Simulation summary

We ran r²SCAN + spin-orbit coupling on electron carriers in NaS2Sc (space group R-3m, no. 166) and found that its thermoelectric power at 600 K and a carrier density of 1e+18 cm⁻³ is -674 uV/K, its thermoelectric power at 600 K and a carrier density of 1e+19 cm⁻³ is -476 uV/K, its thermoelectric power at 600 K and a carrier density of 1e+20 cm⁻³ is -282 uV/K and its thermoelectric power at 600 K and a carrier density of 1e+21 cm⁻³ is -116 uV/K.
We ran r²SCAN + spin-orbit coupling on p-type transport in skutterudite CoP3 (remark: The undoped crystal's own electrons and holes change the coefficient by 10 μV/K or more up to 10¹⁹ per cm³ at 300 K, up to 10¹⁹ at 600 K and up to 10²⁰ at 900 K, and the second set's often at heavier doping and lower temperature too. Those values hang on the overlap, and on giving electrons and holes the same relaxation time. r2SCAN can close a real gap. HSE06 gives these bands a gap of 0.17 eV) and found that its thermoelectric power at 600 K and a carrier density of 1e+18 cm⁻³ is 9 uV/K, its thermoelectric power at 600 K and a carrier density of 1e+19 cm⁻³ is 19 uV/K and its thermoelectric power at 600 K and a carrier density of 1e+20 cm⁻³ is 52 uV/K.
We ran HSE06 + spin-orbit coupling on holes in La3ScO6 (space group R-3) (remark: The holes are so heavy that they may hop rather than move in bands, which the calculation assumes) and found that its thermoelectric power at 600 K and a carrier density of 1e+18 cm⁻³ is 825 uV/K, its thermoelectric power at 600 K and a carrier density of 1e+19 cm⁻³ is 627 uV/K, its thermoelectric power at 600 K and a carrier density of 1e+20 cm⁻³ is 429 uV/K and its thermoelectric power at 600 K and a carrier density of 1e+21 cm⁻³ is 231 uV/K.
When holes in K2Pb(SO4)2 (space group R-3m) is calculated with HSE06 + spin-orbit coupling, the thermoelectric power at 600 K and a carrier density of 1e+18 cm⁻³ is 769 uV/K, the thermoelectric power at 600 K and a carrier density of 1e+19 cm⁻³ is 571 uV/K, the thermoelectric power at 600 K and a carrier density of 1e+20 cm⁻³ is 372 uV/K and the thermoelectric power at 600 K and a carrier density of 1e+21 cm⁻³ is 172 uV/K.
We ran r²SCAN + spin-orbit coupling on electrons in BaMg4Si3 (space group P4/mmm) (remark: The undoped crystal's own electrons and holes change the coefficient by 10 μV/K or more up to 10²⁰ per cm³ at 300 K, up to 10²⁰ at 600 K and up to 10²⁰ at 900 K, and the second set's often at heavier doping and lower temperature too. Those values, of which some even have their sign reversed, hang on the overlap, and on giving electrons and holes the same relaxation time. r2SCAN can close a real gap. HSE06 gives these bands no gap) and found that its thermoelectric power at 600 K and a carrier density of 1e+18 cm⁻³ is 41 uV/K, its thermoelectric power at 600 K and a carrier density of 1e+19 cm⁻³ is 40 uV/K, its thermoelectric power at 600 K and a carrier density of 1e+20 cm⁻³ is 27 uV/K and its thermoelectric power at 600 K and a carrier density of 1e+21 cm⁻³ is -39 uV/K.
We ran HSE06 + spin-orbit coupling on electron carriers in BaO4Sn3 (space group P-62c, no. 190) and found that its thermoelectric power at 600 K and a carrier density of 1e+18 cm⁻³ is -583 uV/K, its thermoelectric power at 600 K and a carrier density of 1e+19 cm⁻³ is -389 uV/K, its thermoelectric power at 600 K and a carrier density of 1e+20 cm⁻³ is -225 uV/K and its thermoelectric power at 600 K and a carrier density of 1e+21 cm⁻³ is -105 uV/K.
When electron carriers in ordered Cd0.8Zn0.2O (space group I4, no. 79) is calculated with r²SCAN + spin-orbit coupling (remark: The undoped crystal's own electrons and holes change the coefficient by 10 μV/K or more up to 10¹⁸ per cm³ at 300 K, up to 10¹⁹ at 600 K and up to 10¹⁹ at 900 K, and the second set's often at heavier doping and lower temperature too. Those values hang on the gap, and on giving electrons and holes the same relaxation time. r2SCAN usually makes a gap too narrow. HSE06 gives these bands a gap of 1.05 eV), the thermoelectric power at 600 K and a carrier density of 1e+18 cm⁻³ is -98 uV/K, the thermoelectric power at 600 K and a carrier density of 1e+19 cm⁻³ is -122 uV/K and the thermoelectric power at 600 K and a carrier density of 1e+20 cm⁻³ is -50 uV/K.
When electrons in Hf3SiO8 (space group I-42m) is calculated with r²SCAN + spin-orbit coupling, the thermoelectric power at 600 K and a carrier density of 1e+18 cm⁻³ is -787 uV/K, the thermoelectric power at 600 K and a carrier density of 1e+19 cm⁻³ is -589 uV/K, the thermoelectric power at 600 K and a carrier density of 1e+20 cm⁻³ is -392 uV/K and the thermoelectric power at 600 K and a carrier density of 1e+21 cm⁻³ is -207 uV/K.